Computed values

formula; symmetry; method; result
Zr2VAg; P4/mmm, tetragonal; DFT (PBEsol); energy of formation 0.00 eV per atom
CdMg2ZnTe4; Pmm2, orthorhombic; DFT (PBEsol); static permittivity 9.6